At the HSE06 level, hexagonal GST124 (R-3m, #166) shows a computed bandgap of 0.7 eV.
At the r2SCAN+U level, MnPtO<sub>4</sub> (Fdd2, #43) shows a density ρ of 8.68 g/cc.